Relaxed structures from a DFT study of a free-standing (010) film of 2 cation layers cut from polar orthorhombic (Pca21) ZrO2; polar axis c, bare

They can include metastable forms, forms that only their symmetry keeps from distorting, and reference structures, such as a clean host or a free molecule. Many lattices were held, and may come from another functional. Learned potentials proposed many of the starting structures, and made any amorphous part.

A film (8 O and 4 Zr atoms), relaxed in r2SCAN+rVV10:
12
Lattice="5.0847 0 0 0 5.2732 0 0 0 18.2" pbc="T T F"
O 4.633 0.848 7.007
O 2.09 1.772 7.008
Zr 1.188 0.37 8.02
Zr 3.73 2.249 8.02
O 4.969 3.884 8.702
O 2.427 4.008 8.703
O 2.586 1.248 9.498
O 0.044 1.372 9.498
Zr 1.284 3.007 10.18
Zr 3.826 4.886 10.181
O 2.924 3.485 11.193
O 0.382 4.409 11.192

A film (8 O and 4 Zr atoms), relaxed in r2SCAN+rVV10:
12
Lattice="5.0847 0 0 0 5.2732 0 0 0 18.8" pbc="T T F"
O 2.814 3.539 7.004
O 0.249 1.101 7.404
Zr 1.537 4.797 7.895
Zr 3.963 2.34 8.231
O 2.741 0.808 8.72
O 0.021 3.995 9.079
O 2.536 3.516 9.56
O 4.728 1.651 10.249
Zr 3.542 5.172 10.548
Zr 0.9 3.194 10.829
O 1.847 5.115 11.424
O 4.537 4.007 11.796
